Simulation summary

Compound & Symmetry & Case & Functional & Result \\
\hline
CrIr₃ & I4/mmm & - & r2SCAN meta-GGA & bulk modulus B 308 GPa \\
La₃Al & Pm3̄m & compare: structure & LDA against the same structure relaxed again & ΔE (LDA) relative to the lower-lying structure reported for this attempt 16 meV/atom \\
Cs₂Cd₃S₅ & C2 & - & r2SCANh & calculated min. direct gap 2.75 eV; mass per unit volume 4.16 g/cm³; decomposition energy (negative if stable) 75 meV/atom \\
Ra₂P₂S₆ & P3̄m1 & - & r2SCAN+rVV10 & mass per unit volume 4.69 g/cm³; decomposition energy (negative if stable) 26 meV/atom; cohesive energy per atom 4.24 eV per atom \\
Cd5Zn(OH)S5Cl & P21/m & (001) surface & r2SCAN+rVV10 & depth of the valence band maximum below the vacuum level in semilocal DFT 7.19 eV; electron affinity (semilocal DFT) 5.45 eV \\
Sr₃GaSb₃ & P2₁/c & - & r2SCAN+rVV10 & total magnetic moment per atom 0.00 μ_B/atom \\
K₂Mo₆N₉ & P6̄2m & - & r2SCAN meta-GGA & mass per unit volume 6.30 g/cm³; decomposition energy (negative if stable) 44 meV/atom; cohesive energy per atom 5.16 eV per atom; DOS at the Fermi level 0.26 per eV per atom \\
CsBaSrLaMg₈Al₈N₁₆ & I4̄ & - & r2SCAN meta-GGA & E_f -1.24 eV per atom \\